| Formula | Symmetry | Theory | Bulk resistivity times mean free path along the axis where the product is largest [×10⁻¹⁶ Ω m²] |
|---|---|---|---|
| BaNiSn₂ | Cmmm | DFT-r2SCAN | 73.9 |
| In₃Ti₂Zn₃ | Pmmm | DFT-r2SCAN | 19.3 |
| Ba2MnPt4Sn3 | P-4m2 | DFT-r2SCAN | 138 |
| MgAgGa2 | I4/mmm | DFT-r2SCAN | 12.9 |